Compound	Symmetry	Method	Position of the reflectivity dip [nm]	dip reflectivity R_dip [%]
Sc3CuAg2	P4/mmm	DFT (r2SCAN)	510	31
Y2Pd6B	Fm-3m	DFT (r2SCAN)	480	45
RuIrSi2	Cm	DFT (r2SCAN)	590	42
Ca3PdGa3Si2	P-62m	DFT (r2SCAN)	700	51
Sr2FeRhO6	R-3	r²SCAN+U	500	16
MgFeRhPt	F-43m	DFT (r2SCAN)	510	52
Ca2AuGa3Al4	P-4m2	DFT (r2SCAN)	720	51
BaSnP	P4/nmm	r²SCAN+rVV10	480	26
In2Ta3S6	R32	DFT (r2SCAN)	570	29
LaPd2Zn9	I41/amd	DFT (r2SCAN)	410	50
Ti2CoRh	Fm-3m	DFT (r2SCAN)	730	44
ZrRhCu4	F-43m	DFT (r2SCAN)	390	46